Calculated properties

* AlAs (aluminium arsenide), oxygen-oxygen pair (O<sub>As</sub>–O<sub>As</sub>), charge +2, C2v symmetry: HSE06 at r²SCAN's lattice (remark: further local modes may be missing) mean bond length d_O–Al from the second O of the defect pair to its 3 nearest Al atoms (64-atom host supercell, 1×1×1 k-mesh) 1.922 Å, average distance between one of the two defect O atoms and 3 neighboring Al atoms (64-site supercell, single k-point) 1.922 Å